1. orthorhombic HfSn2GeO8 (Cmm2): HSE06@PBE calculated minimum direct band gap 3.844 eV